DFT results

crystal, case, theory, remark, mean bond length ⟨r⟩ of the stretching bonds [Å]
alpha-cristobalite SiO2 (101) surface carrying 4.9 × 10¹⁴ NH2/cm², "band of the antisymmetric Hf-Cl stretch of Cl bonded to Hf (mixed with the symmetric Hf-N stretch of NH2 bonded to Hf and Si; one mode per cell) at the reacting site after the step N-H* + HfCl4 → N-HfCl3* + HCl, 1.6 nm² supercell", rev-vdW-DF2, one of several forms of this termination; the product may have lower forms, 2.420
amorphous InGaZnO4 with 6.9 OH/nm², "band of the Ga-O stretch of OH bonded to Ga (mixed with the bend of OH bonded to two Zn; the lower in wavenumber of 2 such; 2 modes per cell) at the reacting site before the step O-H* + MoO2Cl2 → O-MoO2Cl* + HCl, 1.2 nm² supercell", DFT (PBEsol), "one small patch, and a learned potential made the glass", 1.829